Calculated properties

Crystal; Case; Method; Remark; Length of the breaking O-H bond in the transition state [Å]; Magnitude of the imaginary frequency at the transition state in the rigid-slab approximation [cm-1]; net Bader charge on the adsorbate in the activated complex [e]; Zero-point energy contribution to the forward activation barrier [eV]
CH3OH(a) → CH3O(a) + H(a) on Ru(10-15) precovered with 1.2 2,3-dimethylbutadiene/nm²; 1.69 nm² cell, dmbd: 2,3-dimethylbutadiene; rev-vdW-DF2; -; 1.32; 1308; -0.30; -0.21
the reaction H2O* → OH* + H* on Mo(110) precovered with 1.7 PhEt per nm²; 1.75 nm² cell, PhEt: ethylbenzene; rev-vdW-DF2; the search may have missed a lower arrangement of the layer; 1.23; 1213; -0.44; -0.18